According to r²SCAN, an O atom (bonded to 2 In, 1 Ga and 1 Zn; 3.96 Å from the defect) at interstitial H (charge -1; as a hydroxyl; nearest metals Zn at 2.5 Å, In at 2.7 Å, In at 2.7 Å, Zn at 3.1 Å and In at 3.3 Å) in amorphous InGaZnO4 of low density (5.24 g/cm³) (remark: such values missed their lab check; a learned potential made the glass; it may ionize in a larger cell; metals trap two of the electrons, and in HSE06 such forms are almost never as stable as charge +1; includes a lasting rearrangement of the glass) has a ¹⁷O quadrupolar coupling constant C_Q of -1.74 MHz and a quadrupole asymmetry parameter η of 0.17.